DFT results

cyclo-CCH2CHCHCH/HfN(100) (Hf/N termination); r2SCAN+rVV10//rev-vdW-DF2 (remark: the same calculation in rev-vdW-DF2 missed its lab check); formation energy (against CH4(g) and H2(g)): 5.58 eV
the gas-phase dissociation Zr(tBu)(OMe)3⁻ → Zr(OMe)3 + tBu⁻; ωB97M-V//ωB97X-D3(BJ) (remark: not checked against measurements; the ion is at best metastable); dissociation energy at 0 K: 2.37 eV
GaPtSc in Pnma, #62; RPBE (remark: not checked against measurements); product ρλ of resistivity and mean free path (constant mean free path, along a): 9.96 ×10⁻¹⁶ Ω m²; product ρλ of resistivity and mean free path (constant mean free path, along b): 13.9 ×10⁻¹⁶ Ω m²; product ρλ of resistivity and mean free path (constant mean free path, along c): 23.6 ×10⁻¹⁶ Ω m²; product ρλ of resistivity and mean free path (constant mean free path, averaged over directions): 14.0 ×10⁻¹⁶ Ω m²
Ta5N6 in P6_3/mcm, #193, F at a vacancy trap on the Ta sublattice, lowest-energy Ta site, F coordinated by 2 Ta and 4 N, vacancy formation energy included, F referenced to F2 gas and Ta to the pure element; r2SCAN+rVV10 on rescaled r2SCAN geometries (remark: not checked against measurements; the real crystal is probably full of vacancies, unlike this ideal one; a site further from the vacancy may bind it more); solution energy (without zero-point energy): -0.43 eV; solution energy (with zero-point energy from r2SCAN): -0.38 eV
amorphous Ga-Zn-O with Ga:Zn = 1:2, Zn atom (bonded to 4 O; 3.72 Å from the defect) at interstitial H (charge -1; as H on metal; nearest metals Zn at 1.7 Å, Zn at 1.7 Å, Zn at 2.6 Å, Ga at 2.7 Å and Zn at 2.7 Å); HSE06 on r2SCAN geometries (remark: such values missed their lab check; a learned potential made the glass; usually not the lowest form at this charge); quadrupole coupling C_Q of ⁶⁷Zn: 18.6 MHz
regular silicon-oxygen bond near the interface of amorphous Al2O3 on amorphous SiO2, 0.4 Å into the amorphous Al2O3 from interface 1, total charge 0, reaction: Si-O + HF → Si-F + H-O; HSE (remark: one path at one site in one model; an end point may not be fully relaxed; not checked against measurements); reverse barrier: 0.79 eV
vacancy–substitutional complex V_S–Si_W in a freestanding 2H-WS2 sheet; rev-vdW-DF2 (remark: such values missed their lab check); transition level above valence band (+1/0): 0.04 eV; transition level below conduction band (+1/0): 1.83 eV; transition level relative to the vacuum level (+1/0): -5.89 eV; transition level above valence band (0/-1): 1.35 eV; transition level below conduction band (0/-1): 0.51 eV; transition level relative to the vacuum level (0/-1): -4.58 eV
amorphous In-Ga-Zn oxide (In:Ga:Zn = 5:1:3), O atom (bonded to 2 In and 2 Zn; 3.14 Å from the defect) at an O vacancy (charge 0; the missing O was bonded to 2 In and 2 Zn; nearest metals Zn at 1.6 Å, Zn at 1.7 Å, In at 2.0 Å, In at 2.3 Å and Ga at 3.3 Å); r²SCAN (remark: such values missed their lab check; a learned potential made the glass; the structure isn't a minimum in HSE06); quadrupole coupling C_Q of ¹⁷O: 2.30 MHz; field-gradient asymmetry η: 0.26
interstitial H in amorphous In-Ga-Zn oxide (In:Ga:Zn = 1:1:4), mean over sites; HSE06 (relaxed in HSE06) + transition-state theory with r2SCAN prefactors (remark: a learned potential made the glass; not checked against measurements); log10 of the lowest-barrier hop's rate per second (charge +1, the proton moves to another O, at 100 °C): 5.4; log10 of the lowest-barrier hop's rate per second (charge +1, the proton moves to another O, at 250 °C): 7.5
reaction Mo(CH2CHCH2)Cp(CO)2* + O* → MoCp(CO)2* + CH2CH(CH2)O* on Mo(111); optB88-vdW//rev-vdW-DF2 (remark: the same calculation in rev-vdW-DF2 missed its lab check; a lower path, on which other bonds change too, may exist; the barrier may be far too high, as the path may not begin at the reactant's lowest pose; only an estimate, as no saddle converged); activation barrier from the separately adsorbed reactants: 1.31 eV
an O vacancy with 2 N in place of 2 O beside it near the interface of Al2SiO5 on GaN(0001), 0.8 Å into the amorphous Al2SiO5 from interface 1, the Ga face, (0001), of GaN against Al2SiO5; TASK (remark: one site in one model; includes a wider rearrangement of the stack; its depth differs with its charge; the same calculation in HSE06 missed its lab check); transition level above valence band of GaN (0/-1): 2.21 eV; transition level above valence band of GaN (-1/-2): 2.27 eV
amorphous In-Ga-Zn oxide (In:Ga:Zn = 1:3:2), O atom (bonded to 2 Ga and 1 Zn; 3.23 Å from the defect) at an O vacancy with one H 3.6 Å away (charge -1; as H on metal; the missing O was bonded to 1 Ga and 3 Zn; the metals nearest to the vacant site are Zn at 1.2 Å, Ga at 1.6 Å, Zn at 2.4 Å, Ga at 3.0 Å and Ga at 3.5 Å); LAK on r2SCAN geometries (remark: such values missed their lab check; a learned potential made the glass; metals trap two of the electrons, and in HSE06 such forms are almost never as stable as charge +1; the sign means little, as η is near 1); quadrupole coupling C_Q of ¹⁷O: -5.12 MHz
HfO2 in Pca21, Si on Hf's site next to Zr on Hf's site, charge -1, spin 1/2, about C1 symmetry, nucleus: O with 1 Zr at 2.08 Å and 2 Hf at 2.08 to 2.19 Å, 2.56 Å from the atom with the most spin; HSE (remark: the electron may be partly the host's own); principal ¹⁷O hyperfine value (smallest in size): -21.6 MHz; principal ¹⁷O hyperfine value (middle in size): -21.6 MHz; principal ¹⁷O hyperfine value (largest in size): -31.9 MHz; core-polarization part of the isotropic ¹⁷O hyperfine coupling: 2.13 MHz
(101) face of alpha-cristobalite SiO2 carrying 4.9 hydroxyls per square nanometre as single silanols, N atom (in C2H7GaN; bonded to 2 H and Ga; accepting an H bond from O) of the adsorbed product of the step O-GaEt2* + NH3 → O-GaEt(NH2)* + C2H6 (earlier: GaEt3 binds at O-H and loses Et as C2H6), at a coverage of 0.61/nm²; HSE06 ΔSCF on r2SCAN+rVV10 geometries (remark: not checked against measurements; the product may have lower forms); core-level N 1s binding-energy shift (relative to N bonded to 3 H in gaseous NH3): -1.13 eV
W(s) formation from WF6(g) and 3 HCOOH(g) with 3 CO2(g) and 6 HF(g) as by-products; rev-vdW-DF2 (remark: this method missed its lab check, putting depositions too far uphill); electronic reaction energy: 2.80 eV; reaction free energy with each gas at 1 bar (200 °C): -0.54 eV; reaction free energy with each gas at 1 bar (300 °C): -1.20 eV; reaction free energy with each gas at 1 bar (400 °C): -1.85 eV
amorphous In-Ga-O with In:Ga = 2:1, O atom (bonded to 4 In; 2.83 Å from the defect) at an O vacancy (charge 0; the missing O was bonded to 2 In and 2 Ga; nearest metals Ga at 1.6 Å, Ga at 1.7 Å, In at 2.6 Å, In at 2.8 Å and Ga at 3.4 Å); HSE06 on r2SCAN geometries (remark: such values missed their lab check; a learned potential made the glass; includes a lasting rearrangement of the glass); quadrupole coupling C_Q of ¹⁷O: 3.56 MHz
ordered Hf0.5Zr0.5O2 in Pc, #7, nitrogen–lanthanum defect pair (N_{O}–La_{Hf}), ordered phase of the alloy, minimum-energy defect configuration at each q; r²SCAN (remark: not checked against measurements); relaxation volume (charge +2, Fermi level at the valence band top): 17.5 Å³; relaxation volume (charge +2, Fermi level at the conduction band bottom): 21.7 Å³; slope of the formation energy with tensile biaxial strain in the (001) plane (charge +2, Fermi level at the valence band top): -381 meV/%; slope of the formation energy with tensile strain under uniaxial stress along [100] (charge +2, Fermi level at the valence band top): -165 meV/%
short-circuited RuAl(110)/Hf0.5Zr0.5O2(001)/RuAl(110) capacitor with a ferroelectric Pca2_1 film, film thickness 8 cation planes, chemically ordered alloy, CsCl-structured RuAl strained in-plane to match the film, atomically sharp interfaces, single-domain state, P measured from cubic fluorite; spin-polarized r2SCAN+rVV10 on geometries relaxed without spin (remark: the same calculation in r2SCAN+rVV10 missed its lab check; includes any change in the interface's bonding); change in the electron barrier on polarization switching (pointing away from the electrode minus toward it): -0.05 eV
w-aluminum nitride, zirconium–yttrium defect pair (Zr_{Al}–Y_{Al}), charge -1, spin 1, about Cs symmetry, nucleus: Al with 4 N at 1.83 to 1.90 Å, 3.2 Å from the atom with the most spin, mean of 2 alike; DD-PBE0 on HSE06 geometries (remark: sensitive to the k-mesh); net spin on the atom (in its Voronoi cell): 0.014 electrons
Si_Zr substitutional defect in amorphous Ni50Zr50, unweighted average over sites; PBEsol on r2SCAN geometries (remark: not checked against measurements; a learned potential made the glass; some hops differ from the host atom's; only 1 site gave a value; sites were chosen for an easy hop of the host's atom); binding energy to a neighbouring Zr vacancy (positive if they attract): -0.02 eV
S-site-doped 2H-MoS2 (P63/mmc) with an atomic ratio Te/(S + Te) of 2.08% (7.7×10²⁰ cm⁻³), periodically doped bulk layered solid, neutral dopants, cell held at the pristine r2SCAN+rVV10 size and shape, no spin-orbit interaction; HSE06 on r2SCAN+rVV10 geometries (remark: not checked against measurements); energy of the conduction valley at K relative to the band edge (undoped host): 0.001 eV; change on doping in the energy of the conduction valley at K relative to the band edge: 0.060 eV
α-aluminum oxide in R-3c, #167, germanium–germanium defect pair (Ge_{Al}–Ge_{Al}), ground-state structure at each charge state q; DD-r2SCAN (remark: not checked against measurements); lowest principal value of the elastic dipole (positive if it expands the crystal) (charge 0): 16.3 eV; middle principal value of the elastic dipole (positive if it expands the crystal) (charge 0): 24.4 eV; highest principal value of the elastic dipole (positive if it expands the crystal) (charge 0): 24.4 eV
wurtzite gallium(III) nitride in P6_3mc, #186, gallium-site potassium, charge -2, atom: Ga with 4 N at 1.86 to 1.98 Å, 3.2 Å from the defect; HSE06 ΔSCF on r2SCAN geometries (remark: such values missed their lab check, which had only other elements); core-level Ga 2p binding-energy shift (relative to the perfect crystal): -0.98 eV
the fifth transition state in the aqueous cleavage of the Si-H bond of SiF3-H by HF2⁻ with NH4⁺, 3 further explicit waters, etchant at 1 mol/L, its parts already together, associative path; at this point: Si-H breaks and H transfer; ωB97M-V/SMD//B3LYP-D4; Si-H Wiberg bond order (bond to the leaving group): 0.33; intrinsic atomic orbital charge on the central Si: 1.95 e; intrinsic atomic orbital charge on the leaving H: -0.23 e